{"compound": "the reaction N2H4* → NH2NH* + H* on Ru(0001) precovered with 1.3 PhEt per nm²", "system": "1.59 nm² cell, PhEt: ethylbenzene", "method": "harmonic transition-state theory on rev-vdW-DF2", "remark": "this method missed its lab check on clean surfaces' barriers; any barrier to entering the layer is left out", "log10 of the unblocked reaction probability per gas-surface encounter at 300 °C (no blocking by the layer)": 0.0}